First-principles data

| Formula | Space group | System | Functional | Remark | Result | measured |
|---|---|---|---|---|---|---|
| AgCuAu2Sn2 | Immm | +2% biaxial strain in the (010) plane, other dimensions held | GGA-PBE | - | density of states within about 0.2 eV of the Fermi level 0.381 states/eV per atom; mean in-plane stress, positive in tension 3.192 GPa | - |
| PbSi₄CGe₄ | Imm2, No. 44 | - | LDA | doubtful | density of states within about 0.2 eV of the Fermi level 0.147 states/eV per atom | - |
| TiReS₂Te₂ | P6̄m2, No. 187 | - | GGA-PBE | - | density of states within about 0.2 eV of the Fermi level 0.911 states/eV per atom | - |
| BiGaAsSb | R3m, No. 160 | - | r²SCAN+SOC | - | density of states within about 0.2 eV of the Fermi level 0.494 states/eV per atom | - |
| Ti₂SSe₃ | P3m1, No. 156 | - | LDA | - | density of states within about 0.2 eV of the Fermi level 0.308 states/eV per atom | - |
| L12 VPt₃ | - | -1% biaxial strain in the (111) plane | GGA-PBE | - | density of states within about 0.2 eV of the Fermi level 1.109 states/eV per atom; spin polarisation near the Fermi level 72.50 %; largest spin moment on one atom 1.430 μB; energy relative to the unstrained cell 4.615 meV/atom; mean in-plane stress, positive in tension -4.950 GPa | unstrained VPt3 (phase not stated): ordered moment 1 μB (for V, 1.7 K, atomically ordered) |
| hcp Mg | P63/mmc | - | GGA-PBEsol | - | density of states within about 0.2 eV of the Fermi level 0.426 states/eV per atom; mean Fermi velocity 9.189 10⁵ m/s; Drude plasma energy (mean over directions) 7.706 eV; Drude plasma energy (in the basal plane) 7.520 eV; Drude plasma energy (along c) 8.065 eV; resistivity times mean free path, ρλ (mean over directions) 9.510 10⁻¹⁶ Ω m² | - |
| Ni6AlBi | Pmm2 | - | BLYP | doubtful | density of states within about 0.2 eV of the Fermi level 0.742 states/eV per atom | - |